OFR2 predicts that Ba2 O6 Ti1 Zr1 (Fm-3m) (remark: doubtful: the cell and its end members may not have kept one structure) has a mixing energy relative to BaTiO3 and BaZrO3 in the R3m structure of -2.134 meV per atom.